Computed values

HSE06 hybrid DFT run on K2TaNbO6 in R3, rhombohedral finished: calculated energy gap = 5.7 eV [observed: KTa0.5Nb0.5O3 (alloy): band gap = 3.6 eV]
PET-OMat-S (machine-learned potential) run on Ta8Al in I4/mmm finished: enthalpy of formation = 0.0 eV/atom